Task: estimate the r2SCAN+rVV10 with HSE06 band edges result for the Si<sub>Se</sub> defect in ordered GeSe<sub>0.25</sub>S<sub>0.75</sub> (P-1) (alloy with an ordered atomic arrangement) (remark: a further charge may be stable).
Answer: minimum stable charge state -2 e

Q: What does r2SCAN with HSE06 band edges give for the Al<sub>La</sub> defect in hexagonal La<sub>2</sub>O<sub>3</sub> (P-3m1) (remark: a further charge may be stable)?
A: The minimum stable charge state is -1 e.

Q: What does DD-RSH-CAM give for Ru on Al's site in InAl3P4 (P-43m) (an ordered alloy) (remark: a charge may not be stable)?
A: The minimum stable charge state is -2 e.

Task: estimate the r2SCAN with HSE06 band edges result for Re on B's site in Al7BN8 (Cm) (an ordered alloy).
Answer: minimum stable charge state -2 e